At the binary-encounter-Bethe (BEB) theory on Hartree-Fock orbitals with an ωB97M-V threshold level, gaseous C6H6 (name: benzene) shows a σ_max (total electron-impact ionization) of 12.7 Å².
According to binary-encounter-Bethe (BEB) theory on Hartree-Fock orbitals with an ωB97M-V threshold, gaseous InMe(NEt2) (name: (diethylamido)(methyl)indium) (remark: not checked against measurements) has a σ_max (total electron-impact ionization) of 20.3 Å² and an electron energy at the ionization cross section maximum of 74 eV.
According to binary-encounter-Bethe (BEB) theory on Hartree-Fock orbitals with an ωB97M-V threshold, gaseous PHMe2 (name: dimethylphosphine) (remark: not checked against measurements) has a σ_max (total electron-impact ionization) of 9.95 Å² and an electron energy at the ionization cross section maximum of 68 eV.
At the binary-encounter-Bethe (BEB) theory on Hartree-Fock orbitals with an ωB97M-V threshold level, gaseous GeCl2(NH2)2 (name: diaminodichlorogermane) (remark: not checked against measurements) shows a σ_max (total electron-impact ionization) of 13.9 Å² and an electron energy at the ionization cross section maximum of 74 eV.
According to binary-encounter-Bethe (BEB) theory on Hartree-Fock orbitals with an ωB97M-V threshold, gaseous Y(MeCp)3 (name: tris(methylcyclopentadienyl)yttrium) (remark: not checked against measurements; Hartree-Fock's electronic state may differ from DFT's) has a σ_max (total electron-impact ionization) of 44.5 Å² and an electron energy at the ionization cross section maximum of 72 eV.
According to binary-encounter-Bethe (BEB) theory on Hartree-Fock orbitals with an ωB97M-V threshold, gaseous Al2Cl6 (name: aluminium trichloride dimer) (remark: not checked against measurements) has a σ_max (total electron-impact ionization) of 21.5 Å² and an electron energy at the ionization cross section maximum of 72 eV.
At the binary-encounter-Bethe (BEB) theory on Hartree-Fock orbitals with an ωB97M-V threshold level, gaseous HMe-amd (name: N,N'-dimethylacetamidine) shows a σ_max (total electron-impact ionization) of 14.5 Å².
At the binary-encounter-Bethe (BEB) theory on Hartree-Fock orbitals with an ωB97M-V threshold level, gaseous Ag(O2CH) (name: (formato)silver) (remark: not checked against measurements; Hartree-Fock's electronic state may differ from DFT's) shows a σ_max (total electron-impact ionization) of 10.0 Å² and an electron energy at the ionization cross section maximum of 93 eV.